| Compound | Space group | System | Functional | Remark | Result |
|---|---|---|---|---|---|
| SiH3N(CH3)2 adsorbed on the Si-terminated TaSi2(10-12) surface pre-covered by 7.9 Br nm⁻² | - | supercell area of 1.53 nm² | rev-vdW-DF2 | this method missed its lab check on clean surfaces; the surface itself rearranges; an adsorbed state may be short-lived; it may split as it lands; the layer has a lower arrangement that the search missed; may include a further rebuilding of the surface | ΔE_ads (negative for stable adsorption) -0.40 eV |
| Br-substituted hydroxylated rutile SnO2(110) (4.7 terminal and 4.7 bridge-bonded OH per nm², 9.3 OH per nm² replaced by Br) | - | reaction OH(surface) + 1/2 Br2(g) → Br(surface) + 1/2 O2(g) + 1/2 H2(g), 1.29 nm² supercell | r2SCAN+rVV10 | not checked against measurements; sensitive to the slab's thickness | integral reaction energy at this coverage, averaged from zero coverage 2.10 eV |
| Ru2Al3 | I4/mmm | Li migration by the vacancy mechanism, on Ru's site, paired with a vacancy of Ru | RPBE on r2SCAN geometries | the same calculation in r2SCAN missed its lab check; an upper bound | diffusion activation energy at constant vacancy concentration 2.66 eV |
| Mg substituted for one Ta atom 0.9 Å beneath the N-terminated (10-11) surface of ε-TaN | - | - | BEEF-vdW on rescaled rev-vdW-DF2 geometries | the same calculation in rev-vdW-DF2 missed its lab check on pure metals | formation energy of substitutional Mg on the Ta site (referenced to the elemental solids) 0.66 eV; impurity segregation energy, E(this site) − E(same site type 3.3 Å deep) -1.16 eV |